bare Pt(111), surface Pt atom (bonded to 9 Pt, and to N and 3 Si of the adsorbate; 0.1 Å below the adsorbate-free surface's top heavy atom) beside reacted trisilylamine (split into H3NSi3 (on Pt) and 6 × H (on Pt)), coverage 0.94 per nm² by PBEsol ΔSCF on r2SCAN+rVV10 geometries (remark: its lab check passed, but had no case like this; other products may be lower) → Pt 4f7/2 binding energy (referenced to the Fermi level, calibrated to one measured line) 71.29 eV, platinum 4f7/2 core-electron binding energy shift (ΔCEBE) from the same level in the substrate 0.23 eV
amorphous Ga-Zn oxide (Ga:Zn = 5:1), O atom (bonded to 3 Ga; 3.45 Å from the defect) at an O vacancy with two H 2.7 and 4.2 Å away (charge +2; as one H on metal and a hydroxyl; the missing O was bonded to 3 Ga; the metals nearest to the vacant site are Ga at 2.0 Å, Ga at 2.1 Å, Ga at 2.4 Å, Ga at 2.8 Å and Ga at 3.4 Å) by HSE06 on r2SCAN geometries (remark: such values missed their lab check; a learned potential made the glass) → ¹⁷O quadrupole coupling constant (C_Q) 5.97 MHz